Simulation summary

| compound | system | functional | remark | result |
|---|---|---|---|---|
| am-InGaZnO4 | O atom (bonded to 2 In and 1 Ga; 3.48 Å from the defect) at an O vacancy holding one H (charge +1; as H on metal; the missing O was bonded to 3 In and 1 Zn; nearest metals Zn at 1.9 Å, In at 2.0 Å, In at 2.4 Å, In at 2.4 Å and Ga at 3.5 Å) | LAK on r²SCAN geometries | such values missed their lab check; a learned potential made the glass | ¹⁷O NMR quadrupolar coupling parameter C_Q 5.70 MHz |
| the gas-phase oxidative addition Pt(CH3)2(cod) + HCl → PtH(CH3)2(cod)Cl | cod: 1,5-cyclooctadiene | ωB97X-D3(BJ) | a species has a lower, rearranged form; the path may end in a higher isomer of the product | entropy change of the reaction at 298 K and 1 bar -143.3 J/(mol K); ZPE contribution to the enthalpy of reaction 15.9 kJ mol⁻¹ |